LiLuO2 (#141) by r²SCAN → net magnetic moment μ 0.00 μB per atom